r²SCAN predicts that YbLiP<sub>4</sub>O<sub>12</sub> (C2/c) (temperature: 300 K) has a phonon thermal conductivity along the a axis of 2.2 W/m·K, a κ<sub>L</sub> along b of 2.0 W/m·K and a κ<sub>ph</sub> ∥ c of 1.9 W/m·K.
r2SCAN+SOC gives positive charge carriers (holes) in WLaBO<sub>6</sub> (P2<sub>1</sub>) a thermopower S with 1e+18 carriers/cm³ at 900 K of 856 μV K⁻¹, a thermopower S with 1e+19 carriers/cm³ at 900 K of 658 μV K⁻¹, a thermopower S with 1e+20 carriers/cm³ at 900 K of 460 μV K⁻¹ and a thermopower S with 1e+21 carriers/cm³ at 900 K of 262 μV K⁻¹.
r²SCAN predicts that WNa<sub>6</sub>P<sub>4</sub> (P6<sub>3</sub>mc) (temperature: 600 K) has a cubic force at classical thermal amplitudes (% of harmonic) of 30, a percentage contribution of four-phonon processes to the scattering of heat-carrying phonons of 11 and a percent of lattice heat conduction due to interband phonon tunneling of 25.
r2SCAN+rVV10 gives SnHfSe<sub>4</sub> (C2/m) an average phonon frequency ⟨ω⟩ of 130 cm⁻¹, a Debye temperature Θ<sub>D</sub> based on the mean phonon frequency ⟨ω⟩ of 249 K, a maximum phonon gap of 0 cm⁻¹, a phonon zero-point energy E<sub>ZP</sub> of 24.1 meV per atom and a c<sub>V</sub>(298 K) of 0.235 J g⁻¹ K⁻¹.